## NbW2ZrSi4 in Pm
r²SCAN results
cell volume per atom: 15.3 Å³ per atom